DFT results

compound, case, functional, mean qB(Si) [e], mean qB(Hf) [e], mean qB(Zr) [e], mean qB(O) [e]
monoclinic (P21/c) Hf0.75Zr0.25O2 with Si on 6.25% of the cation sites, "stress-free, one quasi-random Hf23Zr7Si2O64 cell", r2SCAN+rVV10, 3.29, 2.72, 2.69, -1.38